Calculated properties

Compound	Symmetry	measured	Method	Shear modulus [GPa]	Young's modulus (Y) [GPa]
Sr$_{2}$CuGaO$_{3}$S	No. 129	-	r2SCAN+rVV10	61	154
Co$_{7}$Pt	No. 225	-	r2SCAN meta-GGA	100	259
Mn$_{3}$Nb$_{6}$O$_{11}$	No. 164	-	r2SCAN meta-GGA	76	201
CuAsSe	No. 31	-	r2SCAN meta-GGA	22	61
Sc2NiAs	Amm2	-	r2SCAN+rVV10	67	168
langasite-type SNGS	-	-	r2SCAN meta-GGA	50	129
Ba$_{2}$Ag$_{2}$Sn	No. 15	-	r2SCAN meta-GGA	17	44
Ti$_{3}$ON	No. 12	-	r2SCAN meta-GGA	99	255
orthorhombic CsCu$_{5}$S$_{3}$	-	-	r2SCAN meta-GGA	17	44
Pd5CuBi2	Pmma	-	r2SCAN meta-GGA	18	51
V$_{4}$SiC$_{3}$	No. 194	-	r2SCAN meta-GGA	154	384
B19 MoRh	No. 51	-	r2SCAN meta-GGA	138	357
ThBC	No. 91	-	r2SCAN meta-GGA	77	193
RbBiZnTe$_{3}$	No. 63	-	r2SCAN+rVV10	14	35
Ti$_{5}$NbC$_{5}$	No. 12	-	r2SCAN+rVV10	169	411
Rb2Sn2O3	I213	-	r2SCAN+rVV10	17	43
CaHf$_{4}$O$_{9}$	No. 12	-	r2SCAN meta-GGA	64	171
Pr$_{3}$SbTe$_{2}$	No. 71	-	DFT (PBEsol)	28	74
Cu$_{2}$HgSiTe$_{2}$Se$_{2}$	No. 42	-	r2SCAN meta-GGA	24	62
Tl$_{2}$SiSe$_{3}$	No. 2	-	r2SCAN meta-GGA	7	18
alpha-magnesium pyrovanadate	No. 14	-	r2SCAN meta-GGA	57	143
Sc2VRe3	R-3m	-	r2SCAN meta-GGA	79	209
La$_{2}$Mn$_{3}$FeSi$_{4}$	No. 115	-	r2SCAN meta-GGA	73	174
LaAu	No. 63	-	r2SCAN meta-GGA	18	49
orthorhombic YF3	Pnma	-	r2SCAN meta-GGA	56	145
Ni3RhAl4	P4/mmm	-	r2SCAN meta-GGA	96	246
BaGeTeO6	P-6c2	-	r2SCAN+rVV10	49	127
YHg	Pm-3m	-	r2SCAN meta-GGA	31	81
alpha-tin telluride	-	SnTe (Fm-3m): shear modulus 19.7 GPa (ultrasonic pulse echo), Young's modulus 51.2 GPa (ultrasonic pulse echo)	r2SCAN+rVV10	24	60
LiPbHoSe$_{3}$	No. 62	-	r2SCAN+rVV10	28	71
La5In2Te2	Cmce	-	r2SCAN+rVV10	21	54
Sc2GeSe4	C2/m	-	r2SCAN+rVV10	31	77